[LDA] 2D Si₂SSe (SnS prototype), top Si+S, bottom Si+Se, relaxed from a polar start (remark: not checked against measurements; another form is lower than the polar one): VBM relative to the vacuum level above = -4.290 eV, conduction band edge Ec relative to the vacuum level on the upper side = -3.928 eV
[HSE06 on r2SCAN geometries] amorphous In-Ga-Zn-O (In:Ga:Zn = 2:3:1), O atom (bonded to 2 Ga and 1 Zn; 1.70 Å from the defect) at interstitial H (charge +1; as a hydroxyl; nearest metals Ga at 2.6 Å, Ga at 2.6 Å, In at 2.7 Å, Zn at 2.8 Å and Ga at 2.8 Å) (remark: such values missed their lab check; a learned potential made the glass; includes a lasting rearrangement of the glass): ¹⁷O quadrupole coupling constant (C_Q) = 3.88 MHz
[r2SCAN+rVV10] otherwise clean InP(110), reaction C2H5* + H* → C2H6(g) (recombinative desorption) at two bonded surface atoms (In-C2H5 and P-H), 1.47 nm² cell: d(C–H) at the TS (bond formed) = 1.62 Å, R(In-C) in the transition-state geometry, bond broken = 2.35 Å, R(P-H) in the transition-state geometry, bond broken = 1.71 Å, lower bound on the magnitude of the imaginary frequency at the transition state = 1227 cm⁻¹
[HSE06 ΔSCF on r2SCAN+rVV10 geometries] OH-terminated m-HfO₂(-111) (terminal OH: 2.3 nm⁻², bridging OH: 2.3 nm⁻²), C atom (in C10H24N3W; bonded to N and 3 C; C-N 1.44 Å, C-C 1.53 to 1.54 Å) of the adsorbed product of the step O-H* + W(NtBu)2(NMe2)2 → O-W(NtBu)2(NMe2)* + HNMe2, coverage 0.76 per nm² (remark: not checked against measurements; the product may have lower forms): core-level C 1s binding-energy shift (relative to C bonded to N and 3 C in gaseous W(NtBu)2(NMe2)2) = 0.23 eV
[HSE06 ΔSCF on r2SCAN geometries] amorphous In-Ga-Zn-O (In:Ga:Zn = 3:1:2), In atom (with a share of the trapped electrons; neighbours O at 2.09, 2.14 and 2.19 Å; nearest metal Ga at 3.04 Å; 4.76 Å from the defect) at an O vacancy holding one H (charge -1; as H on metal; the missing O was bonded to 1 In and 2 Zn; nearest metals Zn at 1.8 Å, Zn at 2.0 Å, In at 2.1 Å, In at 3.3 Å and Ga at 3.4 Å) (remark: not checked against measurements; a learned potential made the glass; it may ionize in a larger cell; metals trap two of the electrons, and in HSE06 such forms are almost never as stable as charge +1; without the cell's charged background, about 0.2 eV higher per unit of positive charge): In 3d chemical shift in binding energy, referenced to the average of all In sites in the defect-free film = -0.91 eV
[r2SCAN] bare (100)-oriented ZrN surface, recoil ejection of Zr from the surface, kick along the outward normal to the Zr atom, which has 5 Zr-N bonds to the surface and lies 0.14 Å below the highest atom, 0.84 nm² cell at 0 K (remark: not checked against measurements; the free atom's calculated spin isn't the real one's): unrelaxed removal energy of neutral Zr (all atoms fixed) = 9.71 eV
[r2SCAN on r2SCAN+rVV10 geometries] Si(100)(2×1) with 0.5 ML NH₂ and 0.5 ML H paired on each dimer, with NH₂ confined to one side of the row, surface Si atom (bonded to H and 2 Si, and to O of the adsorbate; 1.6 Å below the adsorbate-free surface's top heavy atom) beside reacted N2O (split into N2 (with no bond to the surface) and O (on Si)), coverage 0.85 per nm² (remark: other products may be lower): Bader effective charge of silicon in the ground state = 1.49 e, QTAIM charge of Si in the presence of the core hole, including the hole's charge = 0.49 e
[HSE06 on r2SCAN geometries] amorphous In-Zn-O with In:Zn = 1:5, O atom (bonded to 1 In and 3 Zn at 1.95 to 2.16 Å), defect-free, quenched sample 3 (remark: such values missed their lab check; a learned potential made the glass): ¹⁷O quadrupole coupling constant (C_Q) = 1.34 MHz
[LDA on r2SCAN+rVV10 geometries] a free-standing (-111) film of 6 cation layers cut from monoclinic (P21/c) HfO2, with 2 H2O taken up on each face, doped with 2 Y for Hf and 1 O vacancy per 44 Å² cell, dopants in the outermost cation layer (remark: not checked against measurements; includes a lasting rearrangement of the host; sensitive to the arrangement of H): change in the vacuum level difference across the slab relative to the undoped slab (surface closer to the dopants minus surface farther away) = -0.36 eV
[rev-vdW-DF2] bilayer of PtSSe (Se-Pt-S from the bottom) on H-MoTe2 in AbA CaB stacking, sites lettered from the bottom, anions in capitals, strained to a common lattice (remark: not checked against measurements): computed electronic band gap = 0.86 eV
[PBEsol on rescaled r2SCAN geometries] CoSi (P213), free-standing 1.75 nm thick (100) film, 32 atomic layers, both faces Co/Si-terminated and cut 0.87 Å above the next Co/Si layer, with 5.2 F atoms/nm² adsorbed in an ordered layer on the top face (remark: this method missed its lab check on elements' work functions): WF (avg. of top and bottom faces) = 5.33 eV
[r2SCAN] Ti5Si3 (P63/mcm), H trapped at a vacancy of Si, H next to 3 Ti, including the vacancy's formation, H taken from H2 gas, removed Si referred to the pure element (remark: not checked against measurements): heat of solution without zero-point correction = 3.06 eV, E_sol (with ZPE) = 3.12 eV